Computed values

Formula  Space group  Case  Method  Remark  Result
β-Si3N4(0001) with 6.0 × 10^14 cm⁻² NH2 and 6.0 × 10^14 cm⁻² NH  -  etch step (*N)SiF3 + HF(g) → *NH + SiF4(g) (HF breaking the last Si-N back bond; once the site has reacted with 2 HF; the site also has a dative bond), 1.50 nm² cell  ωB97M-V//r2SCAN+rVV10  not checked against measurements; other bonds change too; the by-product is still bonded; the reference surface relaxed to a lower form  reaction energy (from the separated reactants to the adsorbed products, before desorption) -1.35 eV; desorption energy of the gaseous product 0.81 eV
alpha-quartz silicon dioxide  P3221  germanium-carbon pair (GeSi–CSi), net spin 0 μB at charge 0 and 1 μB at charge -1  DFT (r2SCAN)  one charge is never the lowest (negative U); one vibration describes it poorly; from an extrapolated curve; such barriers missed their lab check, and real ones can be far lower  classical capture barrier from the configuration-coordinate curves (electron capture at charge 0) 0.31 eV; Marcus capture barrier (electron capture at charge 0) 0.26 eV; Marcus capture barrier (hole capture at charge -1) 0.93 eV
cristobalite-like germanium diselenide  I-42d  molybdenum interstitial defect (Mo(i))  r2SCAN+rVV10  this charge state isn't settled  Bader charge of the Mo atom (defect charge -2) 0.92 e; Bader charge of the Mo atom (defect charge -3) 1.05 e
AlOs  Pm-3m  vacancy-assisted silicon migration, on Al's site, paired with a vacancy of Al  DFT (r2SCAN)  in the lowest pair an atom of Os has filled the Al vacancy and left its own site empty  Bader charge of Si (in the lowest state) 1.01 e; magnetic moment of Si (in the lowest state) 0 μB; relaxation volume (in the lowest state) -2.9 Å³; shortest Si-Os distance (in the lowest state) 2.52 Å; shortest Si-Al distance (in the lowest state) 3.01 Å
a rearranged form of fluorinated monoclinic HfO2(-111), with F, after adsorbing 0.8 HF per nm²  -  1.31 nm² cell  r2SCAN+rVV10  a rebuilt layer, which a real surface needn't reach  mean Bader charge before the modification (surface Hf bonded to 1 F of the added atoms) 2.76 e; mean Bader charge after the modification (surface Hf bonded to 1 F of the added atoms) 2.80 e; mean length of the intact back bonds to F, O before the modification (surface Hf bonded to 1 F of the added atoms) 2.137 Å; mean length of the intact back bonds to F, O after the modification (surface Hf bonded to 1 F of the added atoms) 2.158 Å
hydroxylated anatase TiO2 (001) facet with 4.7 singly coordinated OH groups per nm²  -  surface O atom (bonded to H and Ti, and to B of the adsorbate; donating an H bond to O; 0.1 Å below the adsorbate-free surface's top heavy atom) beside intact adsorbed BF3, coverage 0.78 per nm²  r2SCAN ΔSCF on r2SCAN+rVV10 geometries  its lab check passed, but had no case like this; the real surface's full reconstruction is left out  core-level O 1s binding energy (from the vacuum level of the adsorbate-free surface, calibrated to one measured line) 537.42 eV; core-level O 1s binding-energy shift (relative to the substrate's own line) 1.77 eV; initial-state part of the O 1s shift (relative to the substrate's own line) 0.33 eV; final-state (screening) part of the O 1s shift (relative to the substrate's own line) 1.44 eV
HfO2:Sn (Pca2₁, Sn on 6.25% of cation sites)  -  (111) film at -2% biaxial strain, one quasi-random Hf30Sn2O64 cell, lowest unconstrained path found for polarization reversal in 32 formula units  HSE06 on r2SCAN+rVV10 geometries  not checked against measurements  switching barrier 27.4 meV per formula unit
bare RuAl(110) surface  -  surface Ru atom (bonded to H, 6 Al and 4 Ru; level with the adsorbate-free surface's top heavy atom) beside intact adsorbed (2,4-dimethylpentadienyl)(ethylcyclopentadienyl)ruthenium, coverage 1.00 per nm²  RPBE ΔSCF on r2SCAN+rVV10 geometries  its lab check passed, but had no case like this; partly dissociated, with a bond stretched by over 18%; its calibration, in a metal, may not carry over  core-level Ru 3d5/2 binding energy (from the Fermi level, calibrated to one measured line) 278.51 eV